Calculated properties

* a single Ag adatom at an A step (with a square microfacet) of Hf(0001): transition-state theory on RPBE with PBEsol's prefactor (remark: the same calculation in r2SCAN+rVV10 missed its lab check on barriers; the slab's magnetism may be an artefact) terrace hopping rate per path at 25 °C 9.7e+09 s⁻¹, terrace hopping rate per path at 100 °C 2.6e+10 s⁻¹
* Bi monomer at a close-packed step on Pt(100): transition-state theory on PBEsol with r2SCAN+rVV10's prefactor (remark: the same calculation in r2SCAN+rVV10 missed its lab check on barriers) terrace hopping rate per path at 25 °C 2.5e-06 s⁻¹, terrace hopping rate per path at 100 °C 0.0098 s⁻¹, terrace hopping rate per path at 250 °C 120 s⁻¹, terrace hopping rate per path at 400 °C 22000 s⁻¹
* Co monomer at a close-packed step on Nb(110): transition-state theory on PBEsol (remark: the same calculation in r2SCAN+rVV10 missed its lab check on barriers; functionals disagree on its spin) terrace hopping rate per path at 25 °C 220000 s⁻¹, terrace hopping rate per path at 100 °C 5.5e+06 s⁻¹, terrace hopping rate per path at 250 °C 2.2e+08 s⁻¹, terrace hopping rate per path at 400 °C 1.7e+09 s⁻¹
* a single Fe adatom at an A step (with a square microfacet) of Au(111): transition-state theory on r2SCAN+rVV10 (remark: this method missed its lab check on barriers; the adatom is metastable, as it's lower once it enters or rearranges the surface; only a scale, as the barrier is under 3 kT) terrace hopping rate per path at 250 °C 2.3e+11 s⁻¹, terrace hopping rate per path at 400 °C 3.8e+11 s⁻¹
* a single Zn adatom at a B step (with a triangular microfacet) of Ag(111): transition-state theory on RPBE with r2SCAN+rVV10's prefactor (remark: the same calculation in r2SCAN+rVV10 missed its lab check on barriers; only a scale, as the barrier is under 3 kT) terrace hopping rate per path at 25 °C 2.4e+11 s⁻¹, terrace hopping rate per path at 100 °C 3.5e+11 s⁻¹, terrace hopping rate per path at 250 °C 5.5e+11 s⁻¹, terrace hopping rate per path at 400 °C 7e+11 s⁻¹
* a single Ru adatom at an A step (with a square microfacet) of Pd(111): transition-state theory on PBEsol (remark: the same calculation in r2SCAN+rVV10 missed its lab check on barriers; the adatom is metastable, as it's lower once it enters or rearranges the surface; only a scale, as the barrier is under 3 kT) terrace hopping rate per path at 25 °C 3e+11 s⁻¹, terrace hopping rate per path at 100 °C 4.6e+11 s⁻¹, terrace hopping rate per path at 250 °C 7.4e+11 s⁻¹, terrace hopping rate per path at 400 °C 9.7e+11 s⁻¹
* isolated Nb adatom at the A step of stepped Re(0001) (square microfacet): transition-state theory on r2SCAN+rVV10 (remark: this method missed its lab check on barriers) terrace hopping rate per path at 25 °C 6.7e+06 s⁻¹, terrace hopping rate per path at 100 °C 8.9e+07 s⁻¹, terrace hopping rate per path at 250 °C 1.7e+09 s⁻¹, terrace hopping rate per path at 400 °C 8.6e+09 s⁻¹